Rb2SeCl4Br2 (I4/mmm) by rSCAN => E_form -1.24 eV per atom
Ti₂MoCu (Fm3̄m) by GGA-PBEsol => E_form -0.12 eV per atom
LuCoBN (P4/nmm) by HSE => E_form -0.99 eV per atom
CsMgAs (P4/nmm) by GGA-PBEsol => E_form -0.69 eV per atom
ScNbRuFe (F4̄3m) by GGA-PBEsol => E_form -0.33 eV per atom
LiZrPdGa (F4̄3m) by WC => E_form -0.66 eV per atom
Sc2TiSnO7 (Cm) by GGA-PBEsol => E_form -2.90 eV per atom
Ta₃W₂Ni (P4/mmm) by SevenNet-l3i5 (machine-learned potential) => E_form -0.17 eV per atom
Zr₃ZnGa₃Ge₂ (P6̄2m) by GGA-PBEsol => E_form -0.51 eV per atom
ZrVSn (P4/nmm) by GGA-PBEsol => E_form -0.35 eV per atom
TaMnRh₂ (P4/mmm) by MACE-MPA-0 (machine-learned potential) => E_form -0.48 eV per atom
Cu₂SnS₂Se (Imm2) by PET-MAD-S 1.6 (machine-learned potential) => E_form -0.42 eV per atom
NaInF₂Cl₂ (P4/mmm) by PET-MAD-S 1.6 (machine-learned potential) => E_form -2.19 eV per atom
Al4As3Sb (Pmm2) by rSCAN (remark: doubtful: it includes the strain energy of another functional's geometry) => E_form -0.54 eV per atom
InGa₄N₄Sb (R3m) by r²SCAN => E_form -0.42 eV per atom
WSnS₂Se₂ (P6̄m2) by rVV10 => E_form -0.30 eV per atom
Be₃Zn₃S₅Se (P3m1) by r²SCAN => E_form -1.01 eV per atom
Zr₃TaCN₃ (Amm2) by DFT-LDA (remark: doubtful: it includes the strain energy of another functional's geometry) => E_form -1.71 eV per atom
Ga₄BP₅ (I4̄m2) by DFT-LDA (remark: doubtful: it includes the strain energy of another functional's geometry) => E_form -0.28 eV per atom
CsRbPbBrI₃ (Imm2) by DFT-LDA (remark: doubtful: it includes the strain energy of another functional's geometry) => E_form -1.44 eV per atom
ZrTiNi₆ (Cmmm) by DFT-LDA => E_form -0.44 eV per atom
LiAgSe (F4̄3m) by r²SCAN => E_form -0.63 eV per atom
BaCuAl₆ (P4/mmm) by r²SCAN => E_form -0.23 eV per atom
CdHfN₂ (R3̄m) by r2SCAN+SOC => E_form -0.95 eV per atom